| crystal | symmetry | case | functional | remark | result | observed |
|---|---|---|---|---|---|---|
| tetragonal Zr2TaC2N | I4/mmm, no. 139 | - | r2SCAN | - | volume 12.1 Å^3/atom | - |
| hexagonal boron nitride | P-6m2, no. 187 | two-dimensional (2D) nanosheet, 1 layer | LDA | - | CBM depth below vacuum 1.48 eV | BN (cubic, F-43m): electron affinity -0.3 eV |
| monoclinic Bi3SbTe6 | Cm, no. 8 | - | HSE06@PBE | - | calculated lowest direct band-gap energy E_dir 0.433 eV | - |
| monoclinic TiSnSe4 | P2/m, no. 10 | two-dimensional (2D) nanosheet, 2 layers | LDA | - | density of states N(E) averaged over approximately EF ± 0.2 eV 0.231 states/eV per atom | - |
| monoclinic NiCu5 | C2/m, no. 12 | (010) face, 7.2 Å film | EAM (force field) | - | specific surface energy 1.59 J m-2 | - |
| rhombohedral dicalcium nitride | R-3m, no. 166 | - | PBE | - | density of states N(E) averaged over approximately EF ± 0.2 eV 0.303 states/eV per atom; mean carrier speed at the Fermi energy 4.597 10⁵ m/s | - |
| orthorhombic silver copper sulfide | Cmcm, no. 63 | zinc substitutional on copper (Zn_Cu), 25% Zn | PBEsol | - | calculated electronic gap between occupied and empty levels 0.000 eV | - |
| VPt2Se6 | C2/m | - | PBE+D3(BJ) | - | ΔHf -0.41 eV atom⁻¹ | - |
| monoclinic magnesium metasilicate | C2/m, no. 12 | (100) face, 10.3 Å film | PBEsol | - | specific surface energy 1.13 J m-2 | - |
| orthorhombic lutetium(III) selenide | Immm, no. 71 | (010) face, 11.0 Å film | r2SCAN | - | specific surface energy 0.44 J m-2 | - |
| trigonal Zn2SeTe | P3m1, no. 156 | - | PET-MAD-S 1.6 (machine-learned potential) | - | volume 25.6 Å^3/atom | - |
| trigonal Co2Ni | P-3m1, no. 164 | - | SevenNet-0 (machine-learned potential) | - | VRH shear modulus G 69.00 GPa; VRH Young's modulus 182.9 GPa; stiffness matrix element C11 295.3 GPa; stiffness matrix element C12 141.9 GPa; stiffness matrix element C13 99.44 GPa; stiffness matrix element C33 297.5 GPa | - |
| T2-MgAl2C2 | - | (10-11) face, 5.2 Å film | HSE06@PBE | - | CBM depth below vacuum 2.06 eV | - |
| hexagonal HfMoN2 | P-6m2, no. 187 | - | PET-OMat-S (machine-learned potential) | - | VRH shear modulus G 181.7 GPa; VRH Young's modulus 452.9 GPa; stiffness matrix element C11 521.9 GPa; stiffness matrix element C12 158.1 GPa; stiffness matrix element C13 176.5 GPa; stiffness matrix element C33 627.4 GPa | - |
| trigonal RuCo | P-3m1, no. 164 | (10-10) face, 6.9 Å film | PBEsol | - | WF 4.65 eV | - |
| orthorhombic V3B4 | Immm, no. 71 | (100) face, 7.4 Å film | MACE-MPA-0 (machine-learned potential) | - | specific surface energy 3.86 J m-2 | - |
| hexagonal CoCu | P-6m2, no. 187 | (11-20) face, 8.6 Å film | PBEsol | - | magnetic moment per atom 0.82 Bohr magnetons per atom | - |
| orthorhombic CdBrCl | Pmm2, no. 25 | - | SevenNet-l3i5+D3(BJ) (machine-learned potential) | - | volume 30.9 Å^3/atom | - |
| MoSeTe | - | two-dimensional (2D) nanosheet | rSCAN | doubtful | CBM depth below vacuum 3.68 eV | - |
| cubic LiPdGa2 | Fm-3m, no. 225 | - | PBE | - | density of states N(E) averaged over approximately EF ± 0.4 eV 0.237 states/eV per atom | - |
| zinc-blende indium antimonide | - | - | r²SCAN+rVV10 | - | calculated lowest direct band-gap energy E_dir 0.176 eV | band gap 0.18 eV (zincblende, 298 K) |
| rhombohedral In3AlO6 | R3, no. 146 | lead substitutional on aluminum (Pb_Al), 1 in 4 | PBEsol | - | calculated widest band gap in the vicinity of the Fermi level 0.708 eV; calculated electronic gap between occupied and empty levels 0.000 eV | - |
| MnFe3 | Cmmm | - | PET-OMat-S (machine-learned potential) | without LO-TO splitting | highest phonon wavenumber at q = 0 (without LO–TO splitting) 307 1/cm | - |
| monoclinic ZrHf5C2N4 | C2/m, no. 12 | - | PET-MAD-S 1.6 (machine-learned potential) | - | bulk modulus B0 213 GPa | - |